DFT results

Within r2SCAN, a Zn atom (with a share of the trapped electrons; neighbours O at 2.00, 2.00 and 2.09 Å; nearest metal Zn at 2.43 Å; 2.25 Å from the defect) at interstitial H (charge -1; as a hydroxyl; nearest metals Zn at 2.2 Å, Zn at 2.4 Å, Zn at 2.4 Å, Zn at 2.4 Å and Zn at 2.8 Å) in amorphous gallium zinc oxide with an atomic Ga:Zn ratio of 1:5 (remark: not checked against measurements; a learned potential made the glass; it may ionize in a larger cell; metals trap two of the electrons, and in HSE06 such forms are almost never as stable as charge +1; includes a lasting rearrangement of the glass; without the cell's charged background, about 0.2 eV higher per unit of positive charge; with the core hole its sign may differ) is found to have an initial-state Zn 1s core-level shift (CLS) from the mean Zn binding energy in the defect-free film of 0.25 eV and a Zn 1s binding energy shift without final-state effects, relative to the same atom in the absence of the defect of 0.32 eV.
Within r2SCAN, a Zn atom (bonded to 4 O; 3.81 Å from the defect) at an O vacancy (charge +2; the missing O was bonded to 3 Ga; nearest metals Ga at 2.0 Å, Ga at 2.2 Å, Ga at 2.2 Å, Ga at 3.1 Å and Ga at 3.6 Å) in amorphous gallium zinc oxide with an atomic Ga:Zn ratio of 5:1 (remark: not checked against measurements; a learned potential made the glass; without the cell's charged background, about 0.2 eV higher per unit of positive charge; with the core hole its sign may differ) is found to have an initial-state Zn 1s core-level shift (CLS) from the mean Zn binding energy in the defect-free film of 0.26 eV and a Zn 1s binding energy shift without final-state effects, relative to the same atom in the absence of the defect of -0.13 eV.
A Zn atom (bonded to 4 O; 3.60 Å from the defect) at an O vacancy holding one H (charge +1; as H on metal; the missing O was bonded to 2 Ga and 1 Zn; nearest metals Zn at 1.9 Å, Ga at 2.0 Å, Ga at 3.1 Å, Zn at 3.3 Å and Zn at 3.5 Å) in amorphous Ga-Zn oxide (Ga:Zn = 1:1) was studied in r2SCAN (remark: not checked against measurements; a learned potential made the glass; without the cell's charged background, about 0.2 eV higher per unit of positive charge; with the core hole its sign may differ), where its initial-state Zn 1s core-level shift (CLS) from the mean Zn binding energy in the defect-free film equals 0.27 eV and its Zn 1s binding energy shift without final-state effects, relative to the same atom in the absence of the defect equals 0.08 eV.
A Zn atom (bonded to 5 O; 3.65 Å from the defect) at an O vacancy (charge +2; the missing O was bonded to 1 In and 2 Ga; nearest metals Ga at 2.4 Å, In at 2.5 Å, Ga at 2.5 Å, Zn at 2.9 Å and Zn at 3.3 Å) in amorphous In-Ga-Zn oxide (In:Ga:Zn = 1:3:2) was studied in r2SCAN (remark: not checked against measurements; a learned potential made the glass; without the cell's charged background, about 0.2 eV higher per unit of positive charge; with the core hole its sign may differ), where its initial-state Zn 1s core-level shift (CLS) from the mean Zn binding energy in the defect-free film equals -0.15 eV and its Zn 1s binding energy shift without final-state effects, relative to the same atom in the absence of the defect equals -0.30 eV.
Within r2SCAN, a Zn atom (bonded to 4 O; 3.07 Å from the defect) at interstitial H (charge +1; as a hydroxyl; nearest metals Zn at 2.3 Å, Zn at 2.4 Å, Ga at 2.5 Å, Zn at 2.6 Å and Ga at 2.7 Å) in amorphous In-Ga-Zn-O (In:Ga:Zn = 1:3:6) (remark: not checked against measurements; a learned potential made the glass; without the cell's charged background, about 0.2 eV higher per unit of positive charge; with the core hole its sign may differ) is found to have an initial-state Zn 1s core-level shift (CLS) from the mean Zn binding energy in the defect-free film of -0.03 eV and a Zn 1s binding energy shift without final-state effects, relative to the same atom in the absence of the defect of 0.14 eV.
A Zn atom (bonded to 4 O and 1 H; to 5 O without the defect; 1.93 Å from the defect) at an O vacancy holding two H (charge 0; as two H on metals; the missing O was bonded to 2 In and 2 Zn; nearest metals In at 2.1 Å, Zn at 2.2 Å, Zn at 2.4 Å, In at 2.8 Å and Zn at 3.0 Å) in amorphous indium zinc oxide with an atomic In:Zn ratio of 1:2 was studied in r2SCAN (remark: not checked against measurements; a learned potential made the glass; includes a lasting rearrangement of the glass; with the core hole its sign may differ), where its initial-state Zn 1s core-level shift (CLS) from the mean Zn binding energy in the defect-free film equals 0.21 eV and its Zn 1s binding energy shift without final-state effects, relative to the same atom in the absence of the defect equals 0.45 eV.
Within r2SCAN, a Zn atom (bonded to 4 O and 1 H; to 5 O without the defect; 1.82 Å from the defect) at an O vacancy holding two H (charge 0; as two H on metals; the missing O was bonded to 2 Ga and 1 Zn; nearest metals Ga at 1.7 Å, Ga at 1.9 Å, Zn at 2.0 Å, Zn at 3.0 Å and Ga at 3.1 Å) in amorphous Ga-Zn oxide (Ga:Zn = 2:1) (remark: not checked against measurements; a learned potential made the glass; with the core hole its sign may differ) is found to have an initial-state Zn 1s core-level shift (CLS) from the mean Zn binding energy in the defect-free film of 0.67 eV and a Zn 1s binding energy shift without final-state effects, relative to the same atom in the absence of the defect of 0.48 eV.
Within r2SCAN, a Zn atom (with a share of the trapped electrons; neighbours O at 1.96, 2.06 and 2.15 Å; nearest metal Ga at 2.43 Å; 6.21 Å from the defect) at interstitial H (charge -1; as a hydroxyl; nearest metals Ga at 2.3 Å, Zn at 2.4 Å, Zn at 2.6 Å, Zn at 2.7 Å and Zn at 3.0 Å) in amorphous gallium zinc oxide with an atomic Ga:Zn ratio of 1:2 (remark: not checked against measurements; a learned potential made the glass; metals trap two of the electrons, and in HSE06 such forms are almost never as stable as charge +1; includes a lasting rearrangement of the glass; without the cell's charged background, about 0.2 eV higher per unit of positive charge; with the core hole its sign may differ) is found to have an initial-state Zn 1s core-level shift (CLS) from the mean Zn binding energy in the defect-free film of 0.16 eV and a Zn 1s binding energy shift without final-state effects, relative to the same atom in the absence of the defect of 0.36 eV.
A Zn atom (bonded to 4 O; 3.90 Å from the defect) at an O vacancy holding one H (charge +1; as H on metal; the missing O was bonded to 2 Ga and 2 Zn; nearest metals Ga at 1.8 Å, Ga at 1.9 Å, Zn at 2.5 Å, Zn at 2.7 Å and Zn at 3.3 Å) in amorphous In-Ga-Zn-O (In:Ga:Zn = 1:1:4) was studied in r2SCAN (remark: not checked against measurements; a learned potential made the glass; includes a lasting rearrangement of the glass; without the cell's charged background, about 0.2 eV higher per unit of positive charge; with the core hole its sign may differ), where its initial-state Zn 1s core-level shift (CLS) from the mean Zn binding energy in the defect-free film equals -0.12 eV and its Zn 1s binding energy shift without final-state effects, relative to the same atom in the absence of the defect equals -0.18 eV.
Within r2SCAN, a Zn atom (bonded to 4 O; 3.18 Å from the defect) at interstitial H (charge -1; as a hydroxyl; nearest metals Zn at 2.3 Å, Zn at 2.4 Å, Zn at 2.7 Å, In at 2.7 Å and In at 3.0 Å) in amorphous In-Zn oxide (In:Zn = 2:1) (remark: not checked against measurements; a learned potential made the glass; it may ionize in a larger cell; metals trap two of the electrons, and in HSE06 such forms are almost never as stable as charge +1; without the cell's charged background, about 0.2 eV higher per unit of positive charge; with the core hole its sign may differ) is found to have an initial-state Zn 1s core-level shift (CLS) from the mean Zn binding energy in the defect-free film of 0.30 eV and a Zn 1s binding energy shift without final-state effects, relative to the same atom in the absence of the defect of 0.14 eV.
Within r2SCAN, a Zn atom (bonded to 4 O; 2.88 Å from the defect) at an O vacancy (charge +2; the missing O was bonded to 2 In and 2 Zn; nearest metals In at 2.2 Å, Zn at 2.3 Å, Zn at 2.5 Å, In at 2.7 Å and Zn at 2.9 Å) in amorphous In-Zn oxide (In:Zn = 1:1) (remark: not checked against measurements; a learned potential made the glass; includes a lasting rearrangement of the glass; without the cell's charged background, about 0.2 eV higher per unit of positive charge; with the core hole its sign may differ) is found to have an initial-state Zn 1s core-level shift (CLS) from the mean Zn binding energy in the defect-free film of -0.34 eV and a Zn 1s binding energy shift without final-state effects, relative to the same atom in the absence of the defect of 0.08 eV.
Within r2SCAN, a Zn atom (bonded to 4 O; 3.62 Å from the defect) at interstitial H (charge +1; as a hydroxyl; nearest metals Zn at 2.6 Å, Ga at 2.8 Å, In at 2.8 Å, In at 2.8 Å and Ga at 2.9 Å) in amorphous In-Ga-Zn-O (In:Ga:Zn = 2:1:3) (remark: not checked against measurements; a learned potential made the glass; includes a lasting rearrangement of the glass; without the cell's charged background, about 0.2 eV higher per unit of positive charge; with the core hole its sign may differ) is found to have an initial-state Zn 1s core-level shift (CLS) from the mean Zn binding energy in the defect-free film of 0.10 eV and a Zn 1s binding energy shift without final-state effects, relative to the same atom in the absence of the defect of 0.06 eV.